First-principles data

Al$_6$N$_2$P$_3$As in Cm, Zn at the Al position (site 6 of 6), 1 out of 18; HSE; substitution energy E$_{sub}$ 1.71 eV
TiMo$_3$ in Fm-3m, Ta at the Ti position, 1 out of 8; AM05; mean density of states in a window of roughly ±0.4 eV centred on E$_F$ 0.782 states/eV per atom
Y$_3$Co in Pnma; r2SCAN+rVV10; mean density of states in a window of roughly ±0.4 eV centred on E$_F$ 1.071 states/eV per atom
ordered Sn$_{0.5}$Ge$_{0.5}$ in P-1, Al at the Sn position (site 2 of 3), 1 out of 12; r²SCAN; cell parameter a 4.306 Å; lattice parameter b 7.484 Å; length of lattice vector c 11.33 Å; average of the 4 shortest interatomic distances from the doping site 2.595 Å; volumetric strain based on volume per atom -1.592 %
Nb$_5$Se$_4$ in I4/m, (110) surface plane, 13.9 Å slab; r²SCAN; WF 3.74 eV
RhPCl$_2$ in P3m1; vdW-DF2; elastic stiffness constant C$_{33}$ 45.96 GPa; elastic stiffness constant C$_{44}$ 6.54 GPa; Poisson's ratio (Voigt–Reuss–Hill average) 0.301
Sr$_3$PtGa$_3$Ge$_2$ in P-62m, (10-10) surface plane, 18.6 Å slab; HSE12s; calculated band gap 0.00 eV
TaFePt14 in P4/mmm, neutral Fe-on-Pt antisite (site 3 of 5), 32-atom cell, from the pure elements; SevenNet-0 (machine-learned potential); defect formation energy -0.08 eV
NaO$_2$Br in P2$_1$/c, (010) surface plane, 5.7 Å slab; r²SCAN; calculated band gap 2.36 eV
WCr$_3$, (110) slab, film thickness ~8 Å; HSE12; WF 4.89 eV
WO$_3$ in P6$_3$/mcm, P at the O position (next to 1 W), 1 out of 18; AM05 (remark: doubtful: it includes the strain energy of another functional's geometry); substitution energy E$_{sub}$ 5.74 eV
CoOsF6 in R-3; HSE; net spin moment 0.38 Bohr magnetons per atom
A15 Cr$_3$Rh in Pm-3n, Y at the Rh position, 12.5% Y substitution; r²SCAN; mean density of states in a window of roughly ±0.4 eV centred on E$_F$ 1.257 states/eV per atom
Ca$_2$Cu$_2$Ga in C2/c; HSEsol; calculated band gap 0.00 eV
LaRhGe in C2/m, (001) surface plane, 10.4 Å slab; GGA-PBEsol; E$_{surf}$ 0.88 J/m2
ordered Sc$_{0.4}$In$_{0.4}$Ga$_{0.2}$N in R-3m, neutral Sc vacancy, pure-element reservoirs, 30-atom supercell; r2SCAN+rVV10; defect formation energy 9.61 eV
PdSeS in P3m1, 2D slab, number of layers: 2; r2SCAN+D3(BJ); mean nearest-neighbour (NN) spacing 2.437 Å; geometric thickness (center to center of the outermost atoms) 7.516 Å; average spacing between neighboring layers 4.939 Å
Nb2RuAl3 in P63/mmc; MGGAC; mean density of states in a window of roughly ±0.4 eV centred on E$_F$ 0.610 states/eV per atom
TaW$_3$S$_4$Se$_4$ in Imm2; HSE06+D3(BJ); mean density of states in a window of roughly ±0.4 eV centred on E$_F$ 0.216 states/eV per atom
Cd$_2$ZnS$_2$Te in P3m1, (11-20) surface plane, 8.3 Å slab; r²SCAN; mean nearest-neighbour (NN) spacing 2.459 Å; vertical distance between the film's topmost and bottommost nuclei 7.499 Å; smallest interatomic separation 2.302 Å
Rb$_2$NaAs in P6$_3$/mmc, (10-10) surface plane, 9.3 Å slab; DFT-LDA (remark: doubtful: it includes the strain energy of another functional's geometry); E$_{surf}$ 0.41 J/m2
MoCu$_4$ in I4/mmm, (110) surface plane, 7.2 Å slab; GGA-PBEsol; WF 4.55 eV
Ba$_2$Ag$_6$As$_5$ in I4/mmm, (101) surface plane, 13.4 Å slab; GGA-PBEsol; WF 4.13 eV
Y$_2$OsNiSi$_3$Ge in Pm; HSEsol; mean density of states in a window of roughly ±0.4 eV centred on E$_F$ 0.358 states/eV per atom
ZnSnPSb in Cc; GGA-PBEsol (remark: doubtful: the gap is so narrow that the bands may be inverted); CBM effective mass 0.03 m_0
TaNbC in P3m1, V substituting for Nb, 25% V; r²SCAN; mean density of states in a window of roughly ±0.4 eV centred on E$_F$ 0.340 states/eV per atom
Mg2Rh5AlB2 in P4/mbm, N substituting for B, 1 in 8; r²SCAN; substitution energy E$_{sub}$ 2.65 eV
Pd$_2$CoNi$_3$Sn$_8$ in P1; HSE; calculated band gap 0.00 eV
SrScHfPt$_2$ in I-4m2, (100) surface plane, 9.1 Å slab; r2SCAN+SOC; mean density of states in a window of roughly ±0.2 eV centred on E$_F$ 0.974 states/eV per atom
TiTaAl$_4$ in I-4m2, Sn at the Al position (next to 8 Al and 4 Ti), 1 out of 16; HSE; mean density of states in a window of roughly ±0.4 eV centred on E$_F$ 0.398 states/eV per atom
Zr$_3$W$_3$N$_4$ in C2, (100) surface plane, 15.7 Å slab; r²SCAN; mean nearest-neighbour (NN) spacing 2.107 Å; vertical distance between the film's topmost and bottommost nuclei 14.46 Å; smallest interatomic separation 2.011 Å
CoAl3 in P42/mnm, (100) surface, 6.2 Å film; HSE (remark: doubtful: it includes the strain energy of another functional's geometry); E$_{surf}$ 2.11 J/m2